compound  case  method  remark  isotropic hyperfine parameter a(⁶⁹Ga) [MHz]  ⁶⁹Ga anisotropic hyperfine parameter b (A∥ = a + 2b) [MHz]
GaN  H interstitial next to the Ga vacancy, charge 0, spin 1, about Cs symmetry, nucleus: Ga with 4 N at 1.93 to 1.94 Å, 1.94 Å from the atom with the most spin, mean of 2 alike  HSE  the isotropic part lacks core polarization  -48.0  1.86